Within DD-r²SCANH with spin-orbit coupling, layered NbLiO2 is found to have a DD-r2SCANH minimum direct gap minus fundamental gap of 0.00 eV.
PdNa2K2H4 (I4mm) was studied in DD-r²SCANH with spin-orbit coupling, where its DD-r2SCANH minimum direct gap minus fundamental gap equals 0.80 eV.
Within DD-r²SCANH with spin-orbit coupling, NbKS2 (P63/mmc) is found to have a DD-r2SCANH minimum direct gap minus fundamental gap of 0.37 eV.
Within DD-r²SCANH with spin-orbit coupling, Cs2HgCdF6 (Fm-3m) is found to have a DD-r2SCANH minimum direct gap minus fundamental gap of 0.00 eV.
B3AsS2 (R3m) was studied in DD-r²SCANH with spin-orbit coupling, where its DD-r2SCANH minimum direct gap minus fundamental gap equals 1.34 eV.
NbLi4S2Cl3 (R3m) was studied in DD-r²SCANH with spin-orbit coupling, where its DD-r2SCANH minimum direct gap minus fundamental gap equals 0.16 eV.
Ca4Se3Cl2 (C2/m) was studied in DD-r²SCANH with spin-orbit coupling, where its DD-r2SCANH minimum direct gap minus fundamental gap equals 0.39 eV.
Within DD-r²SCANH with spin-orbit coupling, CuZnGaS3 (C2221) is found to have a DD-r2SCANH minimum direct gap minus fundamental gap of 0.00 eV.